DFT results

- CdZn2STe2 (I-4m2): PET-OMAD-S (machine-learned potential) (remark: without LO-TO splitting) top optical phonon 256 cm⁻¹
- tetragonal Fe₅TaTi₄ (P4/mmm, no. 123): r²SCAN (remark: doubtful; without LO-TO splitting) top optical phonon 376 cm⁻¹
- rhombohedral Co₃Fe₃Mn (R3m, no. 160): MEAM (force field) (remark: without LO-TO splitting) top optical phonon 277 cm⁻¹
- tetragonal GaPd₂CaGe (P4/nmm, no. 129): GGA-PBEsol (remark: without LO-TO splitting) top optical phonon 235 cm⁻¹
- tetragonal Ga₂PtZr₂ (P4/mbm, no. 127): MACE-MPA-0 (machine-learned potential) (remark: without LO-TO splitting) top optical phonon 234 cm⁻¹
- FeSn4 (P4/mcc): MACE-MPA-0 (machine-learned potential) (remark: without LO-TO splitting) top optical phonon 164 cm⁻¹
- tetragonal In₄CuY₅ (P4/mmm, no. 123): GGA-PBEsol (remark: without LO-TO splitting) top optical phonon 155 cm⁻¹
- rhombohedral SnSc₂N (R3̄m, no. 166): GGA-PBEsol (remark: without LO-TO splitting) top optical phonon 490 cm⁻¹
- trigonal In₃Pd₄Mg₂ (P3̄m1, no. 164): GGA-PBEsol (remark: without LO-TO splitting) top optical phonon 244 cm⁻¹
- Ti2TaMo3 (P4mm): PET-OMAD-S (machine-learned potential) (remark: without LO-TO splitting) top optical phonon 265 cm⁻¹
- monoclinic ZrCr₂S₄ (C2/m, no. 12): PET-OMat-S (machine-learned potential) (remark: without LO-TO splitting) top optical phonon 351 cm⁻¹
- AuAsTe4 (C2/m): GGA-PBEsol (remark: without LO-TO splitting) top optical phonon 159 cm⁻¹
- monoclinic SnZnY₂ (P2₁/m, no. 11): PET-OMat-S (machine-learned potential) (remark: without LO-TO splitting) top optical phonon 175 cm⁻¹
- SrPtAuAl5 (Imm2): GGA-PBEsol (remark: without LO-TO splitting) top optical phonon 431 cm⁻¹
- tetragonal ZrY₂P₃ (I4/mmm, no. 139): GGA-PBEsol (remark: without LO-TO splitting) top optical phonon 335 cm⁻¹
- hexagonal BiSnTi₄N₂ (P6̄m2, no. 187): MACE-MPA-0 (machine-learned potential) (remark: without LO-TO splitting) top optical phonon 473 cm⁻¹